Computed values

| Crystal | Space group | Case | Method | Result |
|---|---|---|---|---|
| alpha-eucryptite (LiAlSiO$_{4}$) | #146 | - | r²SCAN | Fröhlich coupling constant α for electrons 1.84; polaron binding energy E$_{pol}$ (electron) 176 meV; polaron effective mass m*$_{p}$ (electron) 0.71 m_e; hole Fröhlich coupling constant 6.00; average longitudinal optical (LO) phonon energy 93 meV |
| HfO2 | P42/nmc | electrons | r2SCAN with spin–orbit coupling | Seebeck coefficient (1e+18 cm⁻³ doping, 600 K) -645 μV/K; Seebeck coefficient (1e+19 cm⁻³ doping, 600 K) -447 μV/K; Seebeck coefficient (1e+20 cm⁻³ doping, 600 K) -256 μV/K; Seebeck coefficient (1e+21 cm⁻³ doping, 600 K) -116 μV/K |
| tetragonal Ba$_{3}$GeO$_{5}$ | #130 | - | r²SCAN | first moment of the normalized barium partial phonon density of states 99 cm-1; first moment of the normalized germanium partial phonon density of states 297 cm-1; first moment of the normalized oxygen partial phonon density of states 352 cm-1 |
| monoclinic Tl$_{2}$Hg$_{3}$S$_{4}$ (thallium mercury sulfide) | #15 | - | r2SCAN+rVV10 | mean Tl on-site force constant 34 N/m; mean Hg on-site force constant 106 N/m; mean S on-site force constant 101 N/m |